Calculated properties

[ωB97M-V//ωB97X-D3(BJ)] gas-phase dissociative electron attachment e⁻ + C6H5I → Ph + I⁻, parent molecule: iodobenzene (remark: not checked against measurements): thermochemical threshold at 0 K = -0.10 eV